Simulation summary

## α-cristobalite SiO2(101) with 4.9 single silanols per nm², reaction O-Mo(NtBu)2(NMe2)* + H → O-Mo(NtBu)2* + HNMe2 (ligand's removal by a hydrogen atom; following O-H* + Mo(NtBu)2(NMe2)2 → O-Mo(NtBu)2(NMe2)* + HNMe2; the grafted Mo is bonded to one O of the surface), 1.63 nm² cell
rev-vdW-DF2//r2SCAN+rVV10 results
remark: not checked against measurements
transition-state energy (relative to the separated reactants): -0.69 eV
reverse barrier (from the adsorbed products): 1.32 eV
overall barrier (largest rise from any state to a later one, desorption included): 1.35 eV

## bare Ru(0001) slab, reaction HfCl4 → HfCl3* + Cl* at a full inhibitor layer of butanal (bound by butanal → C4H7O* + ½ H2; 3.8 per nm²), less one molecule per cell,, 1.57 nm² supercell
rev-vdW-DF2//r2SCAN+rVV10 results
remark: not checked against measurements; from a constrained structure, not a true saddle; the inhibitors move aside, over an unknown barrier
transition-state energy (relative to the separated reactants): -1.93 eV
activation barrier (from the adsorbed state): 0.18 eV
shift of the transition-state energy by the inhibitor (inhibited less uninhibited surface, each at its best site): 0.39 eV

## amorphous Si3N4 with 4.3 NH2 and 4.3 NH per nm², reaction [C2H3O2]* + Hf(MeCp)2Me(OMe) → Me* + [C2H3O2]Hf(MeCp)2(OMe) (Hf(MeCp)2Me(OMe) = methoxo(methyl)bis(methylcyclopentadienyl)hafnium) at a full inhibitor layer of acetic acid (bound by AcOH + NH2* → C2H3O2* + NH3; 4.3 per nm²), less one molecule per cell,, 1.16 nm² cell
optB88-vdW//r2SCAN+rVV10 results
remark: not checked against measurements; an unconfirmed saddle; its edge-sharing tetrahedra may be unusually reactive; one patch of a glass that a learned potential made; the slab has a lower form
transition-state energy (relative to the separated reactants): 0.97 eV
activation barrier (from the adsorbed state): 2.31 eV

## a-Al2O3 with an OH site density of 7.2 sites/nm², reaction [C2H5O]* + Mo(PhEt)2 → [C2H5O]Mo(PhEt)* + PhEt (Mo(PhEt)2 = bis(ethylbenzene)molybdenum) at a full inhibitor layer of ethanol (bound by EtOH + OH* → C2H5O* + H2O; 5.4 per nm²), less one molecule per cell,, 1.11 nm² supercell
r2SCAN+rVV10 results
remark: not checked against measurements; from a constrained structure, not a true saddle; one patch of a glass that a learned potential made; the slab has a lower form; the top may be a constrained point on the way into the layer
transition-state energy (relative to the separated reactants): 2.11 eV

## bare W(110), reaction HfCl4 → HfCl4* (between the inhibitors) at a full inhibitor layer of diethyl disulfide (bound by Et2S2 → 2 C2H5S*; 2.7 per nm²), less one molecule per cell,, 1.48 nm² cell
rev-vdW-DF2//r2SCAN+rVV10 results
remark: not checked against measurements; the inhibitors move aside, over an unknown barrier; the top may be a constrained point on the way into the layer
transition-state energy (relative to the separated reactants): -0.48 eV

## a-HfO2 with an OH site density of 6.7 sites/nm², reaction [C5H13O2Si]* + Hf(NEtMe)4 → NEtMe* + [C5H13O2Si]Hf(NEtMe)3* (Hf(NEtMe)4 = tetrakis(ethylmethylamido)hafnium) at a full inhibitor layer of trimethoxy(propyl)silane (bound by Si(nPr)(OMe)3 + H* → SiC5H13O2* + CH4O; 2.5 per nm²), 1.19 nm² supercell
rev-vdW-DF2//r2SCAN+rVV10 results
remark: not checked against measurements; from a constrained structure, not a true saddle; one patch of a glass that a learned potential made
transition-state energy (relative to the separated reactants): 2.18 eV
activation barrier (from the adsorbed state): 2.86 eV

## bare Mo(110) slab, reaction MoO2(acac)2 → C10H13MoO6* + H* (by C-H scission; MoO2(acac)2 = bis(acetylacetonato)dioxomolybdenum) at a full inhibitor layer of bis(dimethylamino)dimethylsilane (bound by SiMe2(NMe2)2 → SiC6H17N2* + ½ H2; 2.0 per nm²), 1.54 nm² supercell
optB88-vdW//r2SCAN+rVV10 results
remark: not checked against measurements; the inhibitors move aside, over an unknown barrier
transition-state energy (relative to the separated reactants): -0.33 eV
shift of the transition-state energy by the inhibitor (inhibited less uninhibited surface, each at its best site): 5.41 eV

## bare (100) face of TiN, reaction [C4H9O3P]H* + Ru(EtCp)2 → [C4H9O3P]Ru(EtCp)* + EtCpH (Ru(EtCp)2 = bis(ethylcyclopentadienyl)ruthenium) at a full inhibitor layer of butylphosphonic acid (bound by BuPO3H2 → PC4H10O3* + ½ H2; 5.6 per nm²), less one molecule per cell,, 1.78 nm² supercell
optB88-vdW//r2SCAN+rVV10 results
remark: not checked against measurements; from a constrained structure, not a true saddle
transition-state energy (relative to the separated reactants): 5.96 eV
activation barrier (from the adsorbed state): 6.76 eV